Q: What does PET-MAD-S 1.6+D3(BJ) (machine-learned potential) give for dilithium hexafluorozirconate [P-31m]?
A: The ΔEf is -3.7 eV per atom.

Q: What does TPSS give for Y2TeSe [R-3m]?
A: The density of states within about 0.4 eV of the Fermi energy is 0.422 states/eV per atom.